RaBi2O6 [No. 162]
functional: r2SCAN
mean atomic volume: 18 Å³ per atom

Hf3Zn [No. 123]
functional: PBEsol
remark: without LO-TO splitting
highest optical phonon frequency at Γ: 170 cm^-1

Y2TiRh3 [No. 123], keeping the Sc2TiRh3 lattice
functional: SCAN+rVV10
mean density of states in a window of roughly ±0.2 eV centred on E_F: 0.624 states/eV per atom

Rb2NaTiOF5 [No. 107]
functional: r2SCANh
computed E_gap: 5.6 eV

NaRbBi2Se4 [No. 5]
functional: PBEsol
lowest optical phonon frequency at Γ (imaginary shown as negative): 32.94 cm^-1

InGa2AlO6 [No. 148], +0.75% biaxial strain parallel to (0001)
functional: r2SCAN
lowest optical phonon frequency at Γ (imaginary shown as negative): 116.6 cm^-1
average high-frequency dielectric constant: 3.762
static refractive index n(0) averaged over directions: 1.940
birefringence (n_e − n_o): -0.163

Cs3RbHFBr2 [No. 6]
functional: PBEsol
effective mass of electrons: 0.68 m_e

Ti6SeO5 [No. 189], ε_biax = +2% in the (10-10) plane, all other strains zero
functional: r2SCAN
computed E_gap: 0.0 eV

GaAl3AsSb3 [No. 38], at 1 GPa
functional: PET-OMAD-S (machine-learned potential)
mean atomic volume: 27 Å³ per atom

Rb2TeBr3Cl3 [No. 8]
functional: PBEsol+D3(BJ)
formation energy: -1.7 eV per atom

Nb4B2SnSe [No. 187]
functional: HSE06
mean atomic volume: 16 Å³ per atom

PbGeAs2 [No. 122], keeping the CdGeAs2 lattice
functional: HISS
computed E_gap: 0.0 eV